According to a mean-field microkinetic model on optB88-vdW//rev-vdW-DF2 (worse than guessing on published processes), thermal atomic layer deposition of rhodium from Rh(cod)Cp and N<sub>2</sub>O on the Rh(111) surface (doses: 10 Pa for 2 s then 100 Pa for 10 s, with 5 s purges, cod: 1,5-cyclooctadiene) (remark: this model missed its lab check; the model has no sink for the precursor's carbon, so any that stays limits growth; self-limited growth, with solid C favoured) has a net areal density of Rh atoms added per cycle at 200 °C of 0.64 atoms/nm².
At the a mean-field microkinetic model on optB88-vdW//rev-vdW-DF2 (worse than guessing on published processes) level, thermal ALD of RhSi on Si-terminated MnP-type RhSi(011) (axes b < a < c) from Rh(CH2CHCH2)3, then SiH2I2 (doses: 10 Pa for 2 s then 100 Pa for 10 s, with 5 s purges) (remark: this model missed its lab check; growth from the precursor alone may be false; the precursor already loosens a ligand as it lands; the model has no sink for the precursor's carbon, so any that stays limits growth; unlimited, CVD-like growth from an endless supply of gas, with solid C favoured) shows a net areal density of Rh atoms added per cycle at 400 °C of 6.3 atoms/nm² and a net areal density of Si atoms added per cycle at 400 °C of 8.4 atoms/nm².